At the B3LYP-D4/C-PCM level, the reaction of H3O⁺(aq) with the SiGe model cluster Ge(SiH3)(OH)2-SiH3 that hydrolyzes the Ge–Si bond (3 further explicit waters, etchant at 1 mol/L, direct path with no adduct) (remark: this method missed its lab check; probably too high, as the hydronium must stay beside the bond; ωB97M-V's barriers for Ge and SiGe are far above those from measured etch rates) shows a free energy rise between the two structures that determine the ωB97M-V barrier (25 °C) of 199.6 kJ mol⁻¹.

According to r²SCAN on r²SCAN+rVV10 geometries, an O atom (bonded to H and C, and to Al of the surface) of intact adsorbed EtOH on amorphous Al2O3 surface at a coverage of 7.2 F atoms per nm² (coverage 0.90 per nm²) (remark: one small patch, and a learned potential made the glass; the surface is metastable, as it has a lower form) has a ground-state partial charge on O from Bader analysis of -1.25 e, a Bader charge on core-ionised O, counting the hole's positive charge of -0.78 e and an adsorbate Bader electron gain in the core-hole state (overstates charge transfer) of 0.10.

According to LC-ωPBE-D3(BJ)/SMD//B3LYP-D4, the aqueous cleavage of the Si-N bond of Si(NHSiH3)3-NH2 (a cluster model of silicon nitride) by HO2⁻ (keeping its O-O bond) (3 further explicit waters, etchant at 1 mol/L, an alternative to the lowest path found, associative path) (remark: this method missed its lab check; ωB97M-V's Si-N barriers are far below those from measured etch rates) has an overall free-energy barrier ΔG‡ (25 °C, largest climb from the reactants or any earlier minimum) of 51.6 kJ mol⁻¹.

According to r²SCAN with semicore states, an O atom (bonded to 3 Ga at 1.84 to 1.91 Å) in amorphous Ga2O3 (defect-free, quenched sample 4) (remark: such values missed their lab check; a learned potential made the glass) has a ¹⁷O quadrupolar coupling constant C_Q of 7.21 MHz.

According to HSE06 on r²SCAN geometries, a Zn atom (bonded to 4 O; 2.46 Å from the defect) at an O vacancy holding two H (charge +2; as one H on metal and a hydroxyl; the missing O was bonded to 2 In, 1 Ga and 1 Zn; nearest metals Ga at 2.0 Å, In at 2.2 Å, Zn at 2.5 Å, In at 2.5 Å and Zn at 3.2 Å) in amorphous InGaZnO4 (remark: such values missed their lab check; a learned potential made the glass) has a zinc-67 quadrupolar coupling C_Q of -22.9 MHz.

According to r²SCAN + T-matrix and Boltzmann transport, P incorporated on the Si sublattice (P_Si) in 4H-SiC (P63mc, #186) (4H polytype, quasi-cubic (k) Si site, charge +1, no free-carrier scattering, averaged over directions) (remark: this method missed its lab check on dopants that give free carriers; the defect's scattering is probably a little low) has a lattice heat conductivity for 1 × 10¹⁷ defects per cubic centimetre at 300 K of 429 W/(m K), a κ_lat(300 K) at a defect concentration of 1×10¹⁸ cm⁻³ of 429 W/(m K), a κL at 300 K with 1 × 10¹⁹ defects/cm³ of 427 W/(m K), a phonon thermal conductivity at 300 K and a defect density of 1 × 10²⁰ cm⁻³ of 413 W/(m K) and a lattice thermal conductivity at 300 K for a defect concentration of 1 × 10²¹ cm⁻³ of 335 W/(m K).

At the TASK on r²SCAN+rVV10 geometries level, a shorted capacitor of wurtzite AlN (0001) between N-ended MoN(0001) electrodes (8 cation planes thick, NiAs-type MoN strained to fit the film, abrupt single-domain model) (remark: the same calculation in r2SCAN+rVV10 missed its lab check; an electrode reconstructed; includes any change in the interface's bonding) shows a ferroelectric modulation of the electron barrier height (polarisation away from minus towards the electrode) of -0.91 eV.

According to r²SCAN, N on O's site in amorphous In-Ga-Zn oxide (In:Ga:Zn = 2:1:3) (at an O site originally bonded to Zn at 1.88 Å, Zn at 1.92 Å, In at 2.04 Å, Fermi level at the conduction band minimum, against ½N2 and ½O2) (remark: a learned potential made the glass; not checked against measurements, and a related check on crystals missed; one site in one model) has an E^f (q = -1) of 4.54 eV.